Computed values

formula  symmetry  case  functional  remark  result  measured
γ-nickel  -  -  DFT (PBE)  -  magnetic moment 0.64 Bohr magnetons per atom  saturation moment per atom 0.616 μB (near 0 K)
Bi3SbSe6  -  atomically thin sheet, +1% in-plane uniaxial strain perpendicular to the shortest lattice vector  DFT (PBEsol)  -  energy difference ΔE with respect to the unstrained lattice 0.524 meV atom⁻¹; in-plane uniaxial stress (+ tensile, − compressive) 0.610 N/m  -
GaAl5P3As3  P3m1  at 2 GPa  r2SCAN meta-GGA  -  volume per atom 21.2 Å³/atom  -
MnFePt2Ni4 intermetallic  C2/m, monoclinic  +2.25% strain applied along the [001] axis  DFT (PBE)  -  magnetic moment 1.22 Bohr magnetons per atom  -
ZrMoSi2  Pmm2  -  DFT-LDA  -  computed bandgap energy 0.00 eV  -
FePdNi2 intermetallic  R3m, rhombohedral  -1% strain applied along the [0001] axis  EAM (force field)  -  volume per atom 12.2 Å³/atom  -
K2HF  P4/mmm, tetragonal  +2% biaxial strain parallel to (110)  r2SCAN meta-GGA  -  reciprocal of the direction-averaged inverse hole effective mass 1.347 m_e; energy difference ΔE with respect to the unstrained lattice 2.652 meV atom⁻¹; ⟨σ_∥⟩ (tension positive) 1.000 GPa  -
ordered AlP0.5As0.5  R3m, rhombohedral  +1.2% biaxial strain parallel to (0001)  HSE06@PBE  -  computed minimum direct band gap 2.832 eV  -
tetragonal barium metatitanate  -  -  rigid-ion Morse (force field)  -  E − E(Pm) 0.00 meV atom⁻¹  -
indium gallium aluminum arsenide (InGaAlAs3)  Cm, monoclinic  -  GW (G₀W₀@PBE)  -  computed bandgap energy 1.30 eV  -
vanadium(IV) sulfide  -  atomically thin sheet, with the lattice vectors of WS2  MS2  -  magnetic moment 0.33 Bohr magnetons per atom  -
CdGe2SiTe5  P3m1  -  r2SCAN+rVV10  doubtful: it includes the strain energy of another functional's geometry  formation enthalpy -0.02 eV/atom  -
cobalt zinc oxide (CoZnO2)  R-3m, rhombohedral  R-3m before relaxation  DFT (PBEsol)  -  volume per atom 9.4 Å³/atom  -
cubic perovskite rubidium trifluoromanganate  Pm-3m, cubic  +3% strain applied along the [110] axis  DFT-LDA  -  crystallographic density D_x 4.633 g/cc; average nearest-neighbor distance ⟨d_NN⟩ 2.226 Å; shortest Rb–X distance (X in the first shell) 2.879 Å; distance from rubidium to the furthest atom in its first coordination sphere 3.001 Å; average strain perpendicular to the loading direction -0.936 %  unstrained RbMnF3 (Pm-3m): density 4.298 g/cm³ (single crystal, 298 K, X-ray lattice constant)
MnBi  Cmcm  -  LAK  -  magnetic moment 1.85 Bohr magnetons per atom  MnBi (NiAs type, P63/mmc): saturation moment per atom 1.98 μB (annealed above 200 C)
Cd5HgS5Se  P3m1, trigonal  0.5 GPa  r2SCAN meta-GGA  -  volume per atom 25.8 Å³/atom  -